Holes in MgMo₂O₇ (magnesium dimolybdate) [P2₁/c, No. 14] was studied in r²SCAN with spin–orbit coupling (remark: The holes are so heavy that they may hop rather than move in bands, which the calculation assumes), where its highest power factor over relaxation time (300 K) equals 5.1 ×10¹⁰ W/(m K² s).

Within HSE06 with spin–orbit coupling, holes in LuYO₄ [Cm, No. 8] is found to have a highest power factor over relaxation time (300 K) of 15 ×10¹⁰ W/(m K² s), a highest power factor over relaxation time (600 K) of 42 ×10¹⁰ W/(m K² s) and a highest power factor over relaxation time (900 K) of 53 ×10¹⁰ W/(m K² s).